* a free-standing (010) film of 4 cation layers cut from monoclinic (P21/c) HfO2, bare: r2SCAN+rVV10 (remark: not checked against measurements; it may have no barrier to the lower form; only metastable) cation-plane spacing d(1–2), numbered from the outermost plane, mean of top and bottom 2.587 Å, cation-plane spacing d(2–3), numbered from the outermost plane, mean of top and bottom 2.615 Å